DFT results

| Formula | Symmetry | System | Theory | T<sub>C</sub>^MFA (disordered spins) [K] |
|---|---|---|---|---|
| rhombohedral BaLaFe<sub>7</sub> | R-3m, rhombohedral | transition: Curie | PBE disordered spins, mean field | 1398 |
| Fe2O3 | C2 | transition: Curie | r2SCAN disordered spins, mean field | 1001 |
| cubic CuMn<sub>2</sub>Se<sub>4</sub> | Fd-3m, cubic | transition: Curie | PBE disordered spins, mean field | 300 |
| cubic MnFeCo<sub>2</sub> | Fm-3m, cubic | transition: Curie | PBE disordered spins, mean field | 1653 |
| orthorhombic PbMn<sub>2</sub>ZrO<sub>6</sub> | Pmc2<sub>1</sub>, orthorhombic | transition: Curie | PBE disordered spins, mean field | 418 |
| rhombohedral Mn<sub>2</sub>GeSiTe<sub>6</sub> | R3, rhombohedral | transition: Curie | r2SCAN disordered spins, mean field | 518 |
| Cr2S3 | R-3c | transition: Curie | r2SCAN disordered spins, mean field | 320 |
| tetragonal Mn<sub>3</sub>FeIr<sub>6</sub> | P4/mmm, tetragonal | transition: Curie | r2SCAN disordered spins | 1113 |
| trigonal Fe<sub>2</sub>Mo<sub>3</sub>N<sub>6</sub> | P-31m, trigonal | transition: Curie | r2SCAN disordered spins | 236 |
| MnCrO4 | P21/c | transition: Curie | r2SCAN disordered spins, mean field | 35 |
| MnV2O5 | C2/c | transition: Curie | r2SCAN disordered spins, mean field | 344 |